- polar o-HfO₂ with 3.12% of the cations replaced by Ca and 1.56% of the O sites left vacant as compensation, 0 GPa, Hf₃₁CaO₆₃ quasirandom supercell, single configuration, single domain, 1-axis on the long axis, 3-axis on the polarization vector as defined from cubic fluorite: r²SCAN (remark: not checked against measurements) elastic constant C44 92 GPa, elastic constant C55 85 GPa, elastic constant C66 124 GPa
- polar orthorhombic (Pca21) HfO2 with Te on 3.12% of the cation sites, stress-free, one quasi-random Hf31TeO64 cell, single domain, axis 1 the long one and 3 along the polarization as counted from fluorite: GGA-PBEsol (remark: not checked against measurements) elastic constant C44 91 GPa, elastic constant C55 92 GPa, elastic constant C66 130 GPa
- Pca2_1 ZrO₂:(Gd,Ga) with 6.25% Gd and 6.25% Ga on the cation sublattice and 3.12% charge-compensating V_O on the O sublattice, 0 GPa, Zr₂₈Gd₂Ga₂O₆₂ quasirandom supercell, single configuration, single domain, 1-axis on the long axis, 3-axis on the polarization vector as defined from cubic fluorite: r²SCAN (remark: not checked against measurements) elastic constant C44 65 GPa, elastic constant C55 28 GPa, elastic constant C66 79 GPa
- polar orthorhombic (Pca21) HfO2 with Cr on 12.5% of the cation sites and compensating vacancies on 3.12% of the O sites, stress-free, one quasi-random Hf28Cr4O62 cell, single domain, axis 1 the long one and 3 along the polarization as counted from fluorite: r²SCAN (remark: not checked against measurements) elastic constant C44 81 GPa, elastic constant C55 71 GPa, elastic constant C66 106 GPa
- polar orthorhombic (Pca21) Hf0.5Zr0.5O2 with Ca on 3.12% of the cation sites and compensating vacancies on 1.56% of the O sites, (001) film at 0% biaxial strain, one quasi-random Zr16Hf15CaO63 cell, single domain, axis 1 the long one and 3 along the polarization as counted from fluorite: r²SCAN (remark: not checked against measurements) elastic constant C44 86 GPa, elastic constant C55 80 GPa, elastic constant C66 116 GPa
- polar o-Hf₀.₅Zr₀.₅O₂ with 6.25% of the cations replaced by B and 1.56% of the O sites left vacant as compensation, 0 GPa, Hf₁₅Zr₁₅B₂O₆₃ quasirandom supercell, single configuration, single domain, 1-axis on the long axis, 3-axis on the polarization vector as defined from cubic fluorite: LDA (remark: not checked against measurements) elastic constant C44 74 GPa, elastic constant C55 65 GPa, elastic constant C66 102 GPa
- orthorhombic Pca2₁ Hf₀.₅Zr₀.₅O₂, (111)-oriented film, ε = -1% (biaxial), one Hf₁₆Zr₁₆O₆₄ special quasirandom structure, monodomain, x1 along the long cell axis, x3 along P referenced to fluorite: r²SCAN (remark: not checked against measurements) elastic constant C44 94 GPa, elastic constant C55 95 GPa, elastic constant C66 135 GPa
- polar o-ZrO₂ with 3.12% of the cations replaced by Ba and 1.56% of the O sites left vacant as compensation, (111)-oriented film, ε = +1% (biaxial), one Zr₃₁BaO₆₃ special quasirandom structure, monodomain, x1 along the long cell axis, x3 along P referenced to fluorite: r²SCAN (remark: not checked against measurements) elastic constant C44 79 GPa, elastic constant C55 68 GPa, elastic constant C66 100 GPa
- Si-doped polar orthorhombic (Pca2_1) Hf₀.₅Zr₀.₅O₂ with Si on 6.25% of the cation sites and uncompensated vacancies on 3.12% of the O sites, 0 GPa, Hf₁₅Zr₁₅Si₂O₆₂ quasirandom supercell, single configuration, single domain, 1-axis on the long axis, 3-axis on the polarization vector as defined from cubic fluorite: LDA (remark: not checked against measurements) elastic constant C44 74 GPa, elastic constant C55 49 GPa, elastic constant C66 94 GPa
- polar o-Hf₀.₇₅Zr₀.₂₅O₂ with 3.12% of the cations replaced by Sr and 1.56% of the O sites left vacant as compensation, 0 GPa, Hf₂₃Zr₈SrO₆₃ quasirandom supercell, single configuration, single domain, 1-axis on the long axis, 3-axis on the polarization vector as defined from cubic fluorite: LDA (remark: not checked against measurements) elastic constant C44 90 GPa, elastic constant C55 91 GPa, elastic constant C66 126 GPa
- Hf₀.₅Zr₀.₅O₂:(La,P) in the polar Pca2₁ phase, on 6.25% and 6.25% of cation sites respectively, 0 GPa, Hf₁₄Zr₁₄La₂P₂O₆₄ quasirandom supercell, single configuration, single domain, 1-axis on the long axis, 3-axis on the polarization vector as defined from cubic fluorite: r²SCAN (remark: not checked against measurements; the polar phase is strongly distorted; a more distorted form of the stress-free polar phase is lower) elastic constant C44 66 GPa, elastic constant C55 25 GPa, elastic constant C66 48 GPa
- Ti-substituted Pca2₁ ZrO₂, 6.25% of cation sites, (001)-oriented film, ε = -2% (biaxial), one Zr₃₀Ti₂O₆₄ special quasirandom structure, monodomain, x1 along the long cell axis, x3 along P referenced to fluorite: GGA-PBEsol (remark: not checked against measurements) elastic constant C44 82 GPa, elastic constant C55 92 GPa, elastic constant C66 137 GPa
- polar o-HfO₂ with 12.5% of the cations replaced by Tb and 3.12% of the O sites left vacant as compensation, 0 GPa, Hf₂₈Tb₄O₆₂ quasirandom supercell, single configuration, single domain, 1-axis on the long axis, 3-axis on the polarization vector as defined from cubic fluorite: r²SCAN (remark: not checked against measurements) elastic constant C44 79 GPa, elastic constant C55 61 GPa, elastic constant C66 103 GPa
- orthorhombic Pca2₁ ZrO₂, (011)-oriented film, ε = 0% (biaxial), monodomain, x1 along the long cell axis, x3 along P referenced to fluorite: r²SCAN+rVV10 (remark: not checked against measurements) elastic constant C44 88 GPa, elastic constant C55 90 GPa, elastic constant C66 127 GPa
- polar orthorhombic (Pca21) Hf0.5Zr0.5O2 with Gd on 12.5% of the cation sites and compensating vacancies on 3.12% of the O sites, (111) film at +2% biaxial strain, one quasi-random Hf14Zr14Gd4O62 cell, single domain, axis 1 the long one and 3 along the polarization as counted from fluorite: r²SCAN (remark: not checked against measurements; the polar phase is strongly distorted) elastic constant C44 59 GPa, elastic constant C55 34 GPa, elastic constant C66 61 GPa
- Pca2_1 Hf₀.₅Zr₀.₅O₂:(La,Sc) with 6.25% La and 6.25% Sc on the cation sublattice and 3.12% charge-compensating V_O on the O sublattice, 0 GPa, Hf₁₄Zr₁₄La₂Sc₂O₆₂ quasirandom supercell, single configuration, single domain, 1-axis on the long axis, 3-axis on the polarization vector as defined from cubic fluorite: r²SCAN (remark: not checked against measurements; the polar phase is strongly distorted) elastic constant C44 70 GPa, elastic constant C55 53 GPa, elastic constant C66 86 GPa
- Pca2_1 Hf₀.₅Zr₀.₅O₂:(Gd,Sc) with 6.25% Gd and 6.25% Sc on the cation sublattice and 3.12% charge-compensating V_O on the O sublattice, 0 GPa, Hf₁₄Zr₁₄Gd₂Sc₂O₆₂ quasirandom supercell, single configuration, single domain, 1-axis on the long axis, 3-axis on the polarization vector as defined from cubic fluorite: r²SCAN+rVV10 (remark: not checked against measurements; the polar phase is strongly distorted) elastic constant C44 67 GPa, elastic constant C55 56 GPa, elastic constant C66 89 GPa
- polar o-ZrO₂ with 3.12% of the cations replaced by Sr and 1.56% of the O sites left vacant as compensation, (111)-oriented film, ε = -2% (biaxial), one Zr₃₁SrO₆₃ special quasirandom structure, monodomain, x1 along the long cell axis, x3 along P referenced to fluorite: GGA-PBEsol (remark: not checked against measurements) elastic constant C44 81 GPa, elastic constant C55 84 GPa, elastic constant C66 114 GPa
- polar o-Hf₀.₅Zr₀.₅O₂ with 12.5% of the cations replaced by Tb and 3.12% of the O sites left vacant as compensation, 0 GPa, Hf₁₄Zr₁₄Tb₄O₆₂ quasirandom supercell, single configuration, single domain, 1-axis on the long axis, 3-axis on the polarization vector as defined from cubic fluorite: r²SCAN (remark: not checked against measurements) elastic constant C44 74 GPa, elastic constant C55 57 GPa, elastic constant C66 96 GPa
- polar o-HfO₂ with 12.5% of the cations replaced by Sc and 3.12% of the O sites left vacant as compensation, (111)-oriented film, ε = 0% (biaxial), one Hf₂₈Sc₄O₆₂ special quasirandom structure, monodomain, x1 along the long cell axis, x3 along P referenced to fluorite: r²SCAN (remark: not checked against measurements) elastic constant C44 80 GPa, elastic constant C55 73 GPa, elastic constant C66 110 GPa
- Pca2_1 Hf₀.₅Zr₀.₅O₂:(Al,Ge) with 12.5% Al and 6.25% Ge on the cation sublattice and 3.12% charge-compensating V_O on the O sublattice, 0 GPa, Hf₁₃Zr₁₃Al₄Ge₂O₆₂ quasirandom supercell, single configuration, single domain, 1-axis on the long axis, 3-axis on the polarization vector as defined from cubic fluorite: r²SCAN+rVV10 (remark: not checked against measurements; the polar phase is strongly distorted) elastic constant C44 74 GPa, elastic constant C55 43 GPa, elastic constant C66 87 GPa
- polar o-HfO₂ with 6.25% of the cations replaced by B and 1.56% of the O sites left vacant as compensation, 0 GPa, Hf₃₀B₂O₆₃ quasirandom supercell, single configuration, single domain, 1-axis on the long axis, 3-axis on the polarization vector as defined from cubic fluorite: GGA-PBEsol (remark: not checked against measurements) elastic constant C44 78 GPa, elastic constant C55 71 GPa, elastic constant C66 108 GPa
- HfO₂:(Y,Ta) in the polar Pca2₁ phase, on 6.25% and 6.25% of cation sites respectively, (001)-oriented film, ε = +2% (biaxial), one Hf₂₈Y₂Ta₂O₆₄ special quasirandom structure, monodomain, x1 along the long cell axis, x3 along P referenced to fluorite: LDA (remark: not checked against measurements) elastic constant C44 90 GPa, elastic constant C55 83 GPa, elastic constant C66 118 GPa
- polar o-Hf₀.₅Zr₀.₅O₂ with 6.25% of the cations replaced by Lu and 1.56% of the O sites left vacant as compensation, (111)-oriented film, ε = 0% (biaxial), one Hf₁₅Zr₁₅Lu₂O₆₃ special quasirandom structure, monodomain, x1 along the long cell axis, x3 along P referenced to fluorite: r²SCAN+rVV10 (remark: not checked against measurements) elastic constant C44 87 GPa, elastic constant C55 84 GPa, elastic constant C66 120 GPa
- Ti-substituted Pca2₁ Hf₀.₅Zr₀.₅O₂, 12.5% of cation sites, (111)-oriented film, ε = 0% (biaxial), one Hf₁₄Zr₁₄Ti₄O₆₄ special quasirandom structure, monodomain, x1 along the long cell axis, x3 along P referenced to fluorite: r²SCAN+rVV10 (remark: not checked against measurements) elastic constant C44 86 GPa, elastic constant C55 79 GPa, elastic constant C66 124 GPa
- orthorhombic Pca2₁ HfO₂, (101)-oriented film, ε = +3% (biaxial), monodomain, x1 along the long cell axis, x3 along P referenced to fluorite: GGA-PBEsol (remark: not checked against measurements) elastic constant C44 77 GPa, elastic constant C55 42 GPa, elastic constant C66 101 GPa
- polar orthorhombic (Pca21) Hf0.5Zr0.5O2 with Sc on 6.25% of the cation sites and compensating vacancies on 1.56% of the O sites, (001) film at +3% biaxial strain, one quasi-random Hf15Zr15Sc2O63 cell, single domain, axis 1 the long one and 3 along the polarization as counted from fluorite: r²SCAN+rVV10 (remark: not checked against measurements) elastic constant C44 77 GPa, elastic constant C55 52 GPa, elastic constant C66 85 GPa
- polar o-Hf₀.₅Zr₀.₅O₂ with 3.12% of the cations replaced by Mg and 1.56% of the O sites left vacant as compensation, (001)-oriented film, ε = -2% (biaxial), one Zr₁₆Hf₁₅MgO₆₃ special quasirandom structure, monodomain, x1 along the long cell axis, x3 along P referenced to fluorite: GGA-PBEsol (remark: not checked against measurements) elastic constant C44 82 GPa, elastic constant C55 90 GPa, elastic constant C66 131 GPa
- Pca2₁ Hf₀.₂₅Zr₀.₇₅O₂ with an uncompensated oxygen-vacancy concentration of 3.12% of the O sublattice, 0 GPa, Zr₂₄Hf₈O₆₂ quasirandom supercell, single configuration, single domain, 1-axis on the long axis, 3-axis on the polarization vector as defined from cubic fluorite: r²SCAN (remark: not checked against measurements) elastic constant C44 88 GPa, elastic constant C55 86 GPa, elastic constant C66 125 GPa
- polar o-ZrO₂ with 6.25% of the cations replaced by Yb and 1.56% of the O sites left vacant as compensation, 0 GPa, Zr₃₀Yb₂O₆₃ quasirandom supercell, single configuration, single domain, 1-axis on the long axis, 3-axis on the polarization vector as defined from cubic fluorite: HSE (remark: not checked against measurements) elastic constant C44 83 GPa, elastic constant C55 71 GPa, elastic constant C66 108 GPa
- Sn-substituted Pca2₁ HfO₂, 6.25% of cation sites, (001)-oriented film, ε = -2% (biaxial), one Hf₃₀Sn₂O₆₄ special quasirandom structure, monodomain, x1 along the long cell axis, x3 along P referenced to fluorite: LDA (remark: not checked against measurements) elastic constant C44 100 GPa, elastic constant C55 109 GPa, elastic constant C66 159 GPa
- HfO₂:(Lu,Nb) in the polar Pca2₁ phase, on 6.25% and 6.25% of cation sites respectively, 0 GPa, Hf₂₈Lu₂Nb₂O₆₄ quasirandom supercell, single configuration, single domain, 1-axis on the long axis, 3-axis on the polarization vector as defined from cubic fluorite: GGA-PBEsol (remark: not checked against measurements) elastic constant C44 88 GPa, elastic constant C55 89 GPa, elastic constant C66 129 GPa